First-principles data

Crystal & Space group & Functional & Average DOS within approximately ±0.4 eV of the Fermi level [states/eV per atom] \\
\hline
Zr$_{3}$NbC$_{4}$ & No. 65 & BEEF-vdW & 0.257 \\